{"compound": "ordered In0.25Ga0.75Se", "space_group": "P3m1", "method": "r²SCAN+rVV10", "volume [Å³ per atom]": 25.7}
{"compound": "LaZn4Ga3(102) surface", "space_group": "P4/mmm", "method": "RPBE", "remark": "relaxed again to a volume 9% larger than its try's", "adsorption energy of N by RPBE [eV]": 0.01}